Computed values

When C substituting for Si at the symmetric Σ3 [1-10] tilt grain boundary with (111) boundary plane in fluorite NiSi2 (Si-site substitution at the site of greatest compression, GB area per solute 0.88 nm²) is calculated with r²SCAN (remark: not checked against measurements; the solute relaxes over 1 Å off that site), the segregation energy from its most stable form, off the lattice sites beside an empty Si site, in bulk NiSi2 (negative if bound) is 0.12 eV.